DFT results

[DFT-LDA] Zr₃NbMg₂C₂ (No. 164), P3m1 atomic arrangement with 0% mixed pairs (remark: doubtful: it includes the strain energy of another functional's geometry): energy relative to the P3m1 order with 17% unlike pairs = 0.205 meV/atom